DFT results

the gas-phase oxidative-addition pathway from RhCl(CO)₂ + CH₃OH to RhH(CH₃O)Cl(CO)₂ was studied in ωB97M-V//ωB97X-D3(BJ) (remark: this method missed its lab check on transition metals' reaction enthalpies), where its reaction enthalpy at 298 K equals 34.4 kJ/mol, its Gibbs energy of reaction at 100 °C and 1 bar equals 97.1 kJ/mol, its Gibbs energy of reaction at 200 °C and 1 bar equals 114.0 kJ/mol, its Gibbs energy of reaction at 300 °C and 1 bar equals 130.6 kJ/mol and its Gibbs energy of reaction at 400 °C and 1 bar equals 147.0 kJ/mol.
layered hexagonal phase of Al₀.₇₅Sc₀.₂₅N with a lutetium cation fraction of 12.5%, constrained to stay flat (cell and ions relaxed to zero stress, single Al₃₀Sc₁₂Lu₆N₄₈ SQS cell) was studied in r2SCAN+rVV10, where its volume per cation site equals 22.64 Å³ and its c/a ratio equals 1.253.
Within r2SCAN on r2SCAN+rVV10 geometries, an F atom (in F3Si; bonded to Si, and to Ru of the surface) of reacted SiF4 (split into F3Si (on Ru) and F (on Al and Ru)) on bare (110) face of RuAl (adsorbate coverage of 1.00 per nm²) (remark: other products may be lower) is found to have a Bader charge of F (ground state) of -0.84 e, a Bader charge of F (with the core hole, counting its charge) of -0.08 e and an adsorbate's gain of Bader electrons with the core hole (which overstates the charge transfer) of 0.60.
C₂H₆ on the mixed silicon/titanium-terminated Ti₅Si₃ (0001) surface was studied in detailed balance with unit sticking on r2SCAN+rVV10//rev-vdW-DF2 (remark: the same calculation in rev-vdW-DF2 missed its lab check on binding energies; run without spin, with rev-vdW-DF2's change with spin added; the program warned about an electronic state), where its log10 of the desorption rate constant in s⁻¹ (200 °C) equals 11.0, its log10 of the desorption rate constant in s⁻¹ (300 °C) equals 11.6 and its log10 of the desorption rate constant in s⁻¹ (400 °C) equals 12.0.
The reaction MoOF4 → MoOF3* + F* at a full inhibitor layer of aniline (bound by aniline → C6H6N* + ½ H2; 2.6 per nm²) on clean Mo(110) surface (1.54 nm² surface unit cell) was studied in r2SCAN+rVV10 (remark: not checked against measurements; the inhibitors move aside, over an unknown barrier; the top may be a constrained point on the way into the layer), where its transition-state energy (relative to the separated reactants) equals -0.62 eV.
the gas-phase dissociative ionization e⁻ + AlH3(NMe3) → AlH3 + NMe3⁺ + 2 e⁻ was studied in ωB97M-V//ωB97X-D3(BJ) (remark: not checked against measurements), where its thermochemical threshold energy at 0 K equals 9.09 eV.
Within r2SCAN+rVV10//rev-vdW-DF2, cyclo[C(CH2CH3)(SiH3)CHCHCHCH] adsorbed on Ni/Si-terminated NiSi(010) (axes b < a < c) (remark: the same calculation in rev-vdW-DF2 missed its lab check on binding energies) is found to have a harmonic free energy of adsorption at 10 Pa (200 °C) of -1.66 eV, a harmonic free energy of adsorption at 10 Pa (300 °C) of -1.33 eV and a harmonic free energy of adsorption at 10 Pa (400 °C) of -1.00 eV.
Within scalar-relativistic PBE0, the Co–Sn pair (neutral atoms, isolated) (lowest state found, referenced to the free atoms) (remark: not checked against measurements) is found to have an interaction energy (2.2 Å apart) of -1.546 eV.
Al₀.₇₅Sc₀.₂₅N (wurtzite), B content 4.17% of cation sites (cell and ions relaxed to zero stress, single Al₃₄Sc₁₂B₂N₄₈ SQS cell) was studied in r2SCAN+rVV10, where its mean Born effective charge of N (perpendicular to c) equals -2.70 e and its mean Born effective charge of N (along c) equals -2.87 e.
hexagonal Au₅Sr [P6/mmm] was studied in RPBE (remark: not checked against measurements), where its squared Drude plasma energy (along a) equals 27.4 eV² and its squared Drude plasma energy (along c) equals 59.1 eV².
Within r2SCAN meta-GGA, an In atom (neighbours O at 2.13, 2.15, 2.15, 2.21 and 2.37 Å; nearest metal Ga at 3.00 Å; 5.47 Å from the defect) at an O vacancy holding one H (charge 0; as H on metal; the missing O was bonded to 2 Ga and 1 Zn; nearest metals Ga at 1.7 Å, Ga at 1.8 Å, Zn at 3.1 Å, Zn at 3.4 Å and In at 3.8 Å) in amorphous InGaZnO4 of low density (5.24 g/cm³) (remark: a learned potential made the glass; this form is never the stable one in HSE06) is found to have a net s spin on the atom (in its PAW sphere) of 0.001 electrons, a net p spin on the atom (in its PAW sphere) of 0.000 electrons and a net d spin on the atom (in its PAW sphere) of 0.000 electrons.
A C atom (in a molecule with no bond to the surface; bonded to 3 H and C; one of 2 alike) of intact adsorbed Hf(MeCp)2Me(OMe) on amorphous SiO₂ surface at a coverage of 4.1 OH per nm² (adsorbate coverage of 0.69 per nm²) was studied in r2SCAN ΔSCF on r2SCAN+rVV10 geometries (remark: not checked against measurements; one small patch, and a learned potential made the glass; the surface is metastable, as it has a lower form), where its core-level C 1s binding-energy shift (relative to C bonded to 3 H and C in gaseous Hf(MeCp)2Me(OMe)) equals -0.11 eV, its initial-state part of the C 1s shift (relative to C bonded to 3 H and C in gaseous Hf(MeCp)2Me(OMe)) equals 0.48 eV and its final-state (screening) part of the C 1s shift (relative to C bonded to 3 H and C in gaseous Hf(MeCp)2Me(OMe)) equals -0.59 eV.
O_int in a W/o-Hf₀.₅Zr₀.₅O₂/W capacitor with (001)-oriented electrodes (distance to the outermost electrode plane 1.9 Å, interface 1, sheet density 7.5×10¹³ cm⁻²) was studied in HSE06 hybrid DFT (remark: one site in one model; only its sign was checked against measurements), where its shift of the electron barrier (positive if the effective work function rises) equals -0.05 eV.
Within CCSD(T)//ωB97X-D3(BJ), the gas-phase addition MoO2F2 + Si2H6 → MoO(SiH3O)(SiH3)F2 (remark: not checked against measurements) is found to have a reaction enthalpy at 298 K of -55.1 kJ/mol.
Within ωB97M-V//ωB97X-D3(BJ), the gas-phase reaction HCl + SiF(OSiH3)3 → HF + SiCl(OSiH3)3 (second reactant: a molecular model of a fluoride; surface modeled: silica) (remark: not checked against measurements) is found to have a reaction enthalpy at 298 K of 52.6 kJ/mol, a Gibbs energy of reaction at 100 °C and 1 bar of 47.0 kJ/mol, a Gibbs energy of reaction at 200 °C and 1 bar of 45.9 kJ/mol, a Gibbs energy of reaction at 300 °C and 1 bar of 44.9 kJ/mol and a Gibbs energy of reaction at 400 °C and 1 bar of 44.0 kJ/mol.
the rock-salt TiN(001) / L12 Al3Sc(111) junction (lowest layer listed first, 10 and 3 surface cells matched, strain within 1.8%, close-packed rows parallel) was studied in r2SCAN meta-GGA (remark: an idealized interface), where its net Bader charge per area of the lower TiN equals -1.1 e/nm² and its net Bader charge per area of the upper Al3Sc equals 1.1 e/nm².